* RhMg₄ [Pbam]: r2SCAN mean Bader charge on magnesium atoms 1.25 e, mean Bader charge on rhodium atoms -5.01 e
* UEuTe₄ [Imm2]: r2SCAN+rVV10 mean Bader charge on europium atoms 1.46 e, mean Bader charge on uranium atoms 1.73 e, mean Bader charge on tellurium atoms -0.80 e
* Sc2CoNiGa [Imm2]: r2SCAN mean Bader charge on scandium atoms 1.49 e, mean Bader charge on cobalt atoms -1.23 e, mean Bader charge on nickel atoms -1.19 e, mean Bader charge on gallium atoms -0.57 e
* Y2RuGa4Ge2 [I4/mmm]: r2SCAN mean Bader charge on yttrium atoms 1.60 e, mean Bader charge on ruthenium atoms -1.01 e, mean Bader charge on gallium atoms 0.15 e, mean Bader charge on germanium atoms -1.39 e
* Ni₂Y₃Ge₄ [C2/m]: r2SCAN mean Bader charge on yttrium atoms 1.73 e, mean Bader charge on nickel atoms -0.75 e, mean Bader charge on germanium atoms -0.92 e
* C₂₀H₂₂Ag₂F₁₂O₄S₄ [P-1]: r2SCAN+rVV10 mean Bader charge on silver atoms 0.55 e, mean Bader charge on hydrogen atoms 0.07 e, mean Bader charge on carbon atoms 0.52 e, mean Bader charge on oxygen atoms -1.20 e, mean Bader charge on sulfur atoms -0.02 e, mean Bader charge on fluorine atoms -0.68 e
* ScPS₄ [P-1]: r2SCAN+rVV10 mean Bader charge on scandium atoms 1.87 e, mean Bader charge on phosphorus atoms 1.61 e, mean Bader charge on sulfur atoms -0.87 e
* Zn₂AgZr₂ [P4/mbm]: r2SCAN mean Bader charge on zirconium atoms 1.39 e, mean Bader charge on silver atoms -0.95 e, mean Bader charge on zinc atoms -0.92 e
* NaKGe₂Br₆ [C2/c]: r2SCAN+rVV10 mean Bader charge on potassium atoms 0.86 e, mean Bader charge on sodium atoms 0.89 e, mean Bader charge on germanium atoms 0.95 e, mean Bader charge on bromine atoms -0.61 e
* GaCu₂Sc₃ [P-3m1]: r2SCAN mean Bader charge on scandium atoms 1.48 e, mean Bader charge on copper atoms -1.41 e, mean Bader charge on gallium atoms -1.62 e
* LaBaSe₂ [P6₃/mmc]: r2SCAN+rVV10 mean Bader charge on barium atoms 1.27 e, mean Bader charge on lanthanum atoms 1.66 e, mean Bader charge on selenium atoms -1.47 e
* Mn₂VTa [Pmma]: r2SCAN mean Bader charge on tantalum atoms 0.63 e, mean Bader charge on vanadium atoms 0.72 e, mean Bader charge on manganese atoms -0.67 e
* KV3Sb5 [P6/mmm]: r2SCAN+rVV10 mean Bader charge on potassium atoms 0.82 e, mean Bader charge on vanadium atoms 0.71 e, mean Bader charge on antimony atoms -0.59 e
* Ag₃Na₂Cl₈ [C2/m]: r2SCAN+rVV10 mean Bader charge on sodium atoms 0.89 e, mean Bader charge on silver atoms 0.84 e, mean Bader charge on chlorine atoms -0.54 e
* Sn₃AgRh₄Sr₂ [P-4m2]: r2SCAN mean Bader charge on strontium atoms 1.42 e, mean Bader charge on rhodium atoms -0.84 e, mean Bader charge on silver atoms -0.21 e, mean Bader charge on tin atoms 0.25 e
* IrBr₃Cl [Cc]: r2SCAN+rVV10 mean Bader charge on iridium atoms 0.87 e, mean Bader charge on bromine atoms -0.17 e, mean Bader charge on chlorine atoms -0.36 e
* C₄H₅NO₃ [P2₁2₁2₁]: r2SCAN+rVV10 mean Bader charge on carbon atoms 0.74 e, mean Bader charge on hydrogen atoms 0.21 e, mean Bader charge on oxygen atoms -1.07 e, mean Bader charge on nitrogen atoms -0.76 e
* Sn₂AgCuY₂ [Pm]: r2SCAN mean Bader charge on yttrium atoms 1.68 e, mean Bader charge on copper atoms -0.84 e, mean Bader charge on silver atoms -1.03 e, mean Bader charge on tin atoms -0.74 e
* Zn₂Ni₆Fe [P-62m]: r2SCAN mean Bader charge on iron atoms 0.40 e, mean Bader charge on nickel atoms -0.14 e, mean Bader charge on zinc atoms 0.21 e
* Au₂Pd₂Sr₃Ge₄ [Immm]: r2SCAN mean Bader charge on strontium atoms 1.42 e, mean Bader charge on palladium atoms -0.90 e, mean Bader charge on gold atoms -0.69 e, mean Bader charge on germanium atoms -0.27 e
* Al₂ZrSc [P4/mmm]: r2SCAN mean Bader charge on scandium atoms 1.24 e, mean Bader charge on zirconium atoms 0.78 e, mean Bader charge on aluminum atoms -1.01 e
* Al₉IrSr [P6₃/mmc]: r2SCAN mean Bader charge on strontium atoms 1.34 e, mean Bader charge on iridium atoms -5.42 e, mean Bader charge on aluminum atoms 0.45 e
* Ni₂La₃Si₄ [C2/m]: r2SCAN mean Bader charge on lanthanum atoms 1.51 e, mean Bader charge on nickel atoms -0.79 e, mean Bader charge on silicon atoms -0.74 e
* ZnPtNb [P6₃/mmc]: r2SCAN mean Bader charge on niobium atoms 1.11 e, mean Bader charge on platinum atoms -1.33 e, mean Bader charge on zinc atoms 0.22 e